1. C20H32Cl9In3P4 [P1]: r2SCAN+rVV10 C44 4.9 GPa, C55 4.0 GPa, C66 4.3 GPa, C14 0.4 GPa, C15 1.5 GPa, C16 -1.4 GPa
2. Yb5Pd2 [C2/c]: r2SCAN C46 0.2 GPa
3. YRhIr2B2 [Cmmm]: r2SCAN C44 123 GPa, C55 131 GPa, C66 158 GPa
4. Ba2TaAs3 [Cmcm]: r2SCAN+rVV10 C44 36.6 GPa, C55 39.9 GPa, C66 22.1 GPa
5. LaYCu2Si2 [P-3m1]: r2SCAN C11 192 GPa, C12 45.7 GPa, C13 68.1 GPa, C33 112 GPa, C44 60.0 GPa, C14 6.4 GPa
6. C10H16Li4N2O10 [P-1]: r2SCAN+rVV10 C24 -1.8 GPa, C25 -2.6 GPa, C26 -15.0 GPa, C34 -0.7 GPa, C35 -4.5 GPa, C36 -7.6 GPa
7. dicalcium stannate [Imma]: r2SCAN C11 203 GPa, C12 59.6 GPa, C13 88.6 GPa, C22 159 GPa, C23 106 GPa, C33 167 GPa
8. Ge2Se3S [Cm]: r2SCAN+rVV10 (remark: elastically unstable) C44 0.0 GPa, C55 2.7 GPa, C66 2.6 GPa, C15 -2.5 GPa, C25 2.3 GPa, C35 2.5 GPa
9. Ba2IrPtGe [P4/nmm]: r2SCAN C11 108 GPa, C12 46.6 GPa, C13 29.5 GPa, C33 64.0 GPa, C44 9.6 GPa, C66 49.5 GPa
10. Tl2GeSe3 [P-1]: r2SCAN+rVV10 C45 0.8 GPa, C46 -0.5 GPa, C56 -0.1 GPa
11. CsErSiS4 [P212121]: r2SCAN+rVV10 C44 12.0 GPa, C55 6.7 GPa, C66 17.7 GPa
12. C9H13NOS2 [P2_1/m]: r2SCAN+rVV10 C46 -0.6 GPa
13. YCuW2O8 [P-1]: r2SCAN C11 173 GPa, C12 96.5 GPa, C13 53.0 GPa, C22 243 GPa, C23 82.4 GPa, C33 112 GPa
14. Sc6Ru5Au [Immm]: r2SCAN C11 226 GPa, C12 96.3 GPa, C13 118 GPa, C22 241 GPa, C23 98.4 GPa, C33 229 GPa
15. Ti5NbGa4 [P4/mmm]: r2SCAN (remark: elastically unstable) C11 121 GPa, C12 153 GPa, C13 89.5 GPa, C33 190 GPa, C44 74.6 GPa, C66 92.3 GPa
16. Ca2Pt2Bi [C2/c]: r2SCAN C44 25.6 GPa, C55 30.1 GPa, C66 32.1 GPa, C15 -10.8 GPa, C25 1.2 GPa, C35 -10.0 GPa